DFT results

Calculations on a neutral vacancy on the Ge sublattice (site 1 of 2) in trigonal GeSi2C2Sn (P3m1) (48-atom simulation cell) with r²SCAN+rVV10 yield a mean density of states in a window of roughly ±0.4 eV centred on EF of 0.090 states/eV per atom.

With r²SCAN+SOC, we obtain for orthorhombic tin germanide (Sn5Ge11) (Pmm2) a mean density of states in a window of roughly ±0.4 eV centred on EF of 0.043 states/eV per atom.

With PBE, we obtain for O substituting for N in trigonal Hf3CN2 (P-3m1) (1 in every 8 substituted) a mean density of states in a window of roughly ±0.4 eV centred on EF of 0.263 states/eV per atom.

Calculations on Pt with r2SCAN yield a mean density of states in a window of roughly ±0.4 eV centred on EF of 1.403 states/eV per atom.

With revPBE, we obtain for ε-Ti2N (P42/mnm) a mean density of states in a window of roughly ±0.4 eV centred on EF of 0.523 states/eV per atom.

Calculations on rhombohedral VNbTaZrC4 (R3m) with r2SCAN yield a mean density of states in a window of roughly ±0.4 eV centred on EF of 0.357 states/eV per atom.

With rev-vdW-DF2, we obtain for trigonal PtTiSe2Te2 (P3m1) a mean density of states in a window of roughly ±0.4 eV centred on EF of 0.402 states/eV per atom.

With PBE, we obtain for the neutral H interstitial in monoclinic hafnium zirconium nitride (Hf2Zr3N5) (C2/m) (30-atom simulation cell) a mean density of states in a window of roughly ±0.4 eV centred on EF of 0.307 states/eV per atom.